At the DD-PBE0 on HSE06 geometries level, the (Ti_Ga–Li_Ga) defect complex in monoclinic gallia (defect charge 0, S = 1/2, Ga positions (4 × O, d_avg = 1.84 Å) and (6 × O, d_avg = 2.00 Å), ~C1 point symmetry) shows a total spin population on the Ga atoms of -0.02 electrons, a total spin population on the Li atoms of 0.00 electrons, a total spin population on the O atoms of 1.02 electrons and a total spin population on the Ti atoms of 0.00 electrons.
According to HSE06, the (P_N–Mn_Ga) defect complex in wurtzite gallium mononitride (net charge +2, S = 1 spin state, roughly trigonal (C_3v)) has a total spin population on the Ga atoms of 0.09 electrons, a total spin population on the Mn atoms of 2.36 electrons, a total spin population on the N atoms of -0.32 electrons and a total spin population on the P atoms of -0.13 electrons.